{"formula": "In3GaN3Sb", "sg": "P3m1", "case": "+1.5% uniaxial deformation along [0001]", "xc": "rev-vdW-DF2", "electronic density of states near the Fermi level (within about 0.2 eV) [states/eV per atom]": 0.223, "energy relative to the unstrained structure [meV per atom]": 0.530, "uniaxial stress (tension positive) [GPa]": 0.736}
{"formula": "Ga", "sg": "R-3m", "xc": "SCAN", "theoretical band gap [eV]": 0.0, "observed": "Ga (Cmce): band gap 0 eV (a metal, no gap)"}
{"formula": "ordered Hf0.5Zr0.5TiVRu", "sg": "P-4m2", "xc": "SevenNet-l3i5 (machine-learned potential)", "remark": "not the ground state", "volume [A^3/atom]": 16}
{"formula": "CsIO3", "sg": "R3m", "case": "-2.4% biaxial strain in the (0001) plane, other dimensions held", "xc": "r2SCAN meta-GGA", "remark": "doubtful: two programs disagree under PBEsol", "avg. NN distance r_NN [Å]": 2.086, "minimum first-shell coordination distance d_min of O [Å]": 1.813, "distance from oxygen to the furthest atom in its first coordination sphere [Å]": 1.813}